- InAl3N4 (P3m1), neutral In vacancy, 32-atom cell, from the pure elements: PBEsol ΔEf 5.57 eV
- zinc-blende GaAs (F-43m), neutral Ga vacancy (V(Ga)), 32-atom cell, Ga-rich: SevenNet-0 (machine-learned potential) ΔEf 1.94 eV
- Al3PAs2 (P3m1), neutral O interstitial, 36-atom cell, from the pure elements: PBEsol (remark: doubtful: it includes the strain energy of another functional's geometry) ΔEf -1.75 eV
- CoNi3Al4 (Im-3m), neutral Al vacancy (V(Al)), 32-atom cell, from the pure elements: PBEsol (remark: doubtful) ΔEf 2.71 eV
- Sn3Se2Te (Immm), neutral Se-on-Te antisite, 30-atom cell, from the pure elements: PBE ΔEf -0.36 eV
- ZrTiInN (P-6m2), neutral In-on-Ti antisite, 32-atom cell, from the pure elements: PBE ΔEf 3.60 eV
- Y3Sc2InP6 (P3m1), neutral P-on-Y antisite (site 3 of 3), 48-atom cell, from the pure elements: PBEsol ΔEf 4.47 eV
- delta-WN, neutral N vacancy (V(N)), 36-atom cell, N-rich: PBEsol ΔEf 0.03 eV
- In3P2As (Cm), neutral In vacancy (V(In)) (next to 2 As and 2 P), 30-atom cell, from the pure elements: PET-OMat-S (machine-learned potential) ΔEf 3.54 eV
- ordered Ga0.25Al0.75N (P-43m), neutral N vacancy (V(N)), 32-atom cell, from the pure elements: PET-OMat-S+D3(BJ) (machine-learned potential) ΔEf 4.13 eV
- Zn3S2Se (P3m1), neutral interstitial Zn (Zn(i)), 36-atom cell, from the pure elements: PET-MAD-S 1.6 (machine-learned potential) ΔEf 2.83 eV
- lithium niobate-type TiFeO3, neutral O vacancy (V(O)), 40-atom cell, from the pure elements: PBE ΔEf 4.48 eV
- ordered Sn0.25Ge0.75 (R3m), neutral H interstitial (H(i)), 28-atom cell, Sn-rich: rSCAN (remark: doubtful: it includes the strain energy of another functional's geometry) ΔEf 1.23 eV
- ordered Ge0.2Si0.8 (R-3m), neutral Si vacancy (V(Si)) (site 2 of 4), 30-atom cell, Ge-rich: PET-MAD-S 1.6 (machine-learned potential) ΔEf 3.92 eV
- ordered CuIn0.5Al0.5Se2 (P-3m1), neutral Al vacancy (V(Al)), 32-atom cell, from the pure elements: PBEsol (remark: doubtful: it includes the strain energy of another functional's geometry) ΔEf 3.25 eV
- ordered AlP0.5Sb0.5 (P-4m2), neutral Sb on the P site (Sb(P)), 32-atom cell, from the pure elements: revPBE+D3(BJ) (remark: doubtful: it includes the strain energy of another functional's geometry) ΔEf 0.46 eV
- Re2N (P63/mmc), neutral B interstitial, 24-atom cell, N-rich: MACE-MPA-0 (machine-learned potential) ΔEf 1.45 eV
- ordered CdS0.5Se0.5 (P3m1), neutral S vacancy (V(S)), 36-atom cell, from the pure elements: PET-OMAD-S (machine-learned potential) ΔEf 2.76 eV
- ordered Mg0.75Zn0.25O (Pmm2), neutral O vacancy (V(O)) (site 1 of 4), under +0.75% of biaxial strain in the (010) plane ({0001} on the underlying hexagonal axes), 32-atom cell, from the pure elements: PBE (remark: doubtful: it includes the strain energy of another functional's geometry) ΔEf 5.11 eV
- HfO2 (P-3m1), neutral interstitial Hf (Hf(i)), 27-atom cell, O-rich: PBE (remark: doubtful: it includes the strain energy of another functional's geometry) ΔEf 10.02 eV
- PtNi3Si4 (Pm), neutral Pt-on-Ni antisite (site 3 of 3), 32-atom cell, from the pure elements: PBEsol ΔEf -0.10 eV
- CoNiSi4 (Pmmn), neutral Co on the Ni site (Co(Ni)), 24-atom cell, from the pure elements: PBEsol ΔEf -0.31 eV
- TaCoSb (F-43m), neutral Sb vacancy (V(Sb)), 24-atom cell, from the pure elements: r²SCAN (remark: doubtful: it includes the strain energy of another functional's geometry) ΔEf 0.86 eV
- CsSeO4 (I41/amd), neutral Cs vacancy (V(Cs)), 24-atom cell, from the pure elements: MACE-MPA-0 (machine-learned potential) (remark: doubtful: it relaxed to a cell whose proportions differ from the given one's by over 8%) ΔEf 5.43 eV
- CuAu-ordered In0.5Ga0.5Sb, neutral In vacancy (V(In)), 32-atom cell, from the pure elements: PET-OMat-S (machine-learned potential) ΔEf 1.87 eV
- TaMoS3Se (P3m1), neutral S-on-Ta antisite, 24-atom cell, from the pure elements: rev-vdW-DF2 ΔEf 4.16 eV
- ordered Hf0.75Zr0.25C (Cmmm), neutral C vacancy (V(C)) (next to 4 Hf and 2 Zr), 32-atom cell, from the pure elements: vdW-DF-C09 (remark: doubtful: it includes the strain energy of another functional's geometry) ΔEf 1.59 eV
- Mo6PtAl (Pm-3), neutral Al on the Pt site (Al(Pt)), 32-atom cell, from the pure elements: AM05 (remark: doubtful: it includes the strain energy of another functional's geometry) ΔEf 0.06 eV
- ordered Mg0.5Zn0.5SiN2 (P21), neutral N vacancy (V(N)) (site 1 of 4), 32-atom cell, from the pure elements: PBE ΔEf 5.15 eV
- CdO (F-43m), neutral Cd vacancy (V(Cd)), 32-atom cell, O-rich: LAK (remark: doubtful: it includes the strain energy of another functional's geometry) ΔEf 3.25 eV
- NbMoS4 (P-6m2), neutral S vacancy (next to 3 Nb), 24-atom cell, from the pure elements: PET-MAD-S 1.6 (machine-learned potential) (remark: doubtful: it includes the strain energy of another functional's geometry) ΔEf 2.75 eV
- YScAlN3 (C2/m), neutral Sc vacancy (V(Sc)) (site 1 of 2), 36-atom cell, from the pure elements: PBE ΔEf 7.77 eV